Calculated properties

GGA-PBE run on hexagonal Li3Sb in P63/mmc finished: shear modulus (Hill average) = 24.07 GPa, Young's modulus (Hill average) = 56.50 GPa, elastic constant C11 = 73.71 GPa, elastic constant C12 = 15.74 GPa, elastic constant C13 = 2.08 GPa